Computed values

- Li and Ta co-doped wurtzite AlN (16.7% and 16.7% of cation sites, respectively), relaxed lattice parameters and positions (zero stress), one Al₃₂Li₈Ta₈N₄₈ SQS, no configurational averaging: PBEsol (remark: the same calculation in r2SCAN+rVV10 missed its lab check) optical permittivity perpendicular to c 5.82, optical permittivity along c 6.39
- Y-doped wurtzite GaN with Y on 16.7% of cation sites, (0001) thin film under +3% biaxial strain, one quasirandom Ga₄₀Y₈N₄₈ supercell: PBEsol (remark: the same calculation in r2SCAN+rVV10 missed its lab check) optical permittivity perpendicular to c 6.53, optical permittivity along c 6.54
- Ca and Zr co-doped wurtzite GaN (8.33% and 8.33% of cation sites, respectively), relaxed lattice parameters and positions (zero stress), one Ga₄₀Ca₄Zr₄N₄₈ SQS, no configurational averaging: LDA (remark: the same calculation in r2SCAN+rVV10 missed its lab check) optical permittivity perpendicular to c 6.11, optical permittivity along c 6.30
- Mg and Ge co-doped wurtzite AlN (25% and 25% of cation sites, respectively), relaxed lattice parameters and positions (zero stress), one Al₂₄Mg₁₂Ge₁₂N₄₈ SQS, no configurational averaging: r²SCAN+rVV10 (remark: this method missed its lab check) optical permittivity perpendicular to c 4.57, optical permittivity along c 4.74
- wurtzite GaN with Zn on 12.5% of the cation sites and Hf on 12.5% of the cation sites, stress-free, one quasi-random Ga36Zn6Hf6N48 cell: HSE06 (remark: the same calculation in r2SCAN+rVV10 missed its lab check) optical permittivity perpendicular to c 5.39, optical permittivity along c 5.60
- wurtzite AlN with Zn on 12.5% of the cation sites and W on 4.17% of the cation sites, stress-free, one quasi-random Al40Zn6W2N48 cell: r2SCAN (remark: the same calculation in r2SCAN+rVV10 missed its lab check) optical permittivity perpendicular to c 4.72, optical permittivity along c 5.10
- Zn and Mo co-doped wurtzite AlN (6.25% and 2.08% of cation sites, respectively), relaxed lattice parameters and positions (zero stress), one Al₄₄Zn₃MoN₄₈ SQS, no configurational averaging: HSE06 (remark: the same calculation in r2SCAN+rVV10 missed its lab check) optical permittivity perpendicular to c 4.37, optical permittivity along c 4.61
- Ge-doped wurtzite Al₀.₇₅Sc₀.₂₅N with Ge on 12.5% of cation sites and charge-compensating vacancies on 4.17% of cation sites, relaxed lattice parameters and positions (zero stress), one Al₂₈Sc₁₂Ge₆N₄₈ SQS, no configurational averaging: PBEsol (remark: the same calculation in r2SCAN+rVV10 missed its lab check) optical permittivity perpendicular to c 5.38, optical permittivity along c 5.64
- wurtzite AlN with Nd on 33.3% of the cation sites, stress-free, one quasi-random Al32Nd16N48 cell: LDA (remark: the same calculation in r2SCAN+rVV10 missed its lab check) optical permittivity perpendicular to c 6.35, optical permittivity along c 6.30
- Sr and Sn co-doped wurtzite AlN (12.5% and 12.5% of cation sites, respectively), relaxed lattice parameters and positions (zero stress), one Al₃₆Sr₆Sn₆N₄₈ SQS, no configurational averaging: r²SCAN+rVV10 (remark: this method missed its lab check) optical permittivity perpendicular to c 4.94, optical permittivity along c 5.07
- Li and Hf co-doped wurtzite AlN (4.17% and 8.33% of cation sites, respectively), relaxed lattice parameters and positions (zero stress), one Al₄₂Hf₄Li₂N₄₈ SQS, no configurational averaging: HSE06 (remark: the same calculation in r2SCAN+rVV10 missed its lab check) optical permittivity perpendicular to c 4.37, optical permittivity along c 4.57
- Zn and Si co-doped wurtzite AlN (8.33% and 8.33% of cation sites, respectively), relaxed lattice parameters and positions (zero stress), one Al₄₀Zn₄Si₄N₄₈ SQS, no configurational averaging: r2SCAN (remark: the same calculation in r2SCAN+rVV10 missed its lab check) optical permittivity perpendicular to c 4.31, optical permittivity along c 4.52
- La-doped wurtzite Al₀.₆₇Sc₀.₃₃N with La on 16.7% of cation sites, (0001) thin film under -1% biaxial strain, one quasirandom Al₂₄Sc₁₆La₈N₄₈ supercell: r2SCAN (remark: the same calculation in r2SCAN+rVV10 missed its lab check) optical permittivity perpendicular to c 5.80, optical permittivity along c 5.91
- Y-doped wurtzite Al₀.₆₇Sc₀.₃₃N with Y on 8.33% of cation sites, (0001) thin film under -1% biaxial strain, one quasirandom Al₂₈Sc₁₆Y₄N₄₈ supercell: r2SCAN (remark: the same calculation in r2SCAN+rVV10 missed its lab check) optical permittivity perpendicular to c 5.18, optical permittivity along c 5.35
- Si-doped wurtzite AlN with Si on 12.5% of cation sites and charge-compensating vacancies on 4.17% of cation sites, relaxed lattice parameters and positions (zero stress), one Al₄₀Si₆N₄₈ SQS, no configurational averaging: r2SCAN (remark: the same calculation in r2SCAN+rVV10 missed its lab check) optical permittivity perpendicular to c 4.18, optical permittivity along c 4.37
- Lu-doped wurtzite Ga₀.₇₅Sc₀.₂₅N with Lu on 12.5% of cation sites, relaxed lattice parameters and positions (zero stress), one Ga₃₀Sc₁₂Lu₆N₄₈ SQS, no configurational averaging: r²SCAN+rVV10 (remark: this method missed its lab check) optical permittivity perpendicular to c 5.81, optical permittivity along c 6.02
- Na and Ga co-doped wurtzite ZnO (4.17% and 4.17% of cation sites, respectively), relaxed lattice parameters and positions (zero stress), one Zn₄₄Na₂Ga₂O₄₈ SQS, no configurational averaging: r²SCAN+rVV10 (remark: this method missed its lab check) optical permittivity perpendicular to c 4.28, optical permittivity along c 4.33
- Er-doped wurtzite AlN with Er on 8.33% of cation sites, relaxed lattice parameters and positions (zero stress), one Al₄₄Er₄N₄₈ SQS, no configurational averaging: r²SCAN+rVV10 (remark: this method missed its lab check) optical permittivity perpendicular to c 4.45, optical permittivity along c 4.62
- Zn and Sn co-doped wurtzite AlN (4.17% and 4.17% of cation sites, respectively), relaxed lattice parameters and positions (zero stress), one Al₄₄Zn₂Sn₂N₄₈ SQS, no configurational averaging: HSE06 (remark: the same calculation in r2SCAN+rVV10 missed its lab check) optical permittivity perpendicular to c 4.27, optical permittivity along c 4.46
- B4 Al₀.₈₃Sc₀.₁₇N with 2.08% cation deficiency and 2.08% nitrogen deficiency in the form of charge-compensating vacancies, relaxed lattice parameters and positions (zero stress), one Al₃₉Sc₈N₄₇ SQS, no configurational averaging: r²SCAN+rVV10 (remark: this method missed its lab check) optical permittivity perpendicular to c 4.69, optical permittivity along c 4.89
- Y-doped wurtzite AlN with Y on 16.7% of cation sites, (0001) thin film under +2% biaxial strain, one quasirandom Al₄₀Y₈N₄₈ supercell: PBEsol (remark: the same calculation in r2SCAN+rVV10 missed its lab check) optical permittivity perpendicular to c 5.18, optical permittivity along c 5.35
- wurtzite Al₀.₇₅Sc₀.₂₅N co-doped with Ca on 4.17% of cation sites and O on 4.17% of anion sites, relaxed lattice parameters and positions (zero stress), one Al₃₄Sc₁₂Ca₂N₄₆O₂ SQS, no configurational averaging: r2SCAN (remark: the same calculation in r2SCAN+rVV10 missed its lab check) optical permittivity perpendicular to c 4.77, optical permittivity along c 4.97
- wurtzite Al0.67Sc0.33N with Y on 16.7% of the cation sites, (0001) film at -1% biaxial strain, one quasi-random Al24Sc16Y8N48 cell: LDA (remark: the same calculation in r2SCAN+rVV10 missed its lab check) optical permittivity perpendicular to c 5.88, optical permittivity along c 6.11
- Mg and Sn co-doped wurtzite AlN (8.33% and 8.33% of cation sites, respectively), relaxed lattice parameters and positions (zero stress), one Al₄₀Mg₄Sn₄N₄₈ SQS, no configurational averaging: r²SCAN+rVV10 (remark: this method missed its lab check) optical permittivity perpendicular to c 4.44, optical permittivity along c 4.68